Ta5Al3C (P63/mcm), (10-10) surface, sites: 1
functional: RPA, on RPBE's structures
F adsorption energy (RPA): -1.47 eV

TiGaSi (Cmcm), (010) surface, sites: 1
functional: RPA, on RPBE's structures
F adsorption energy (RPA): -1.70 eV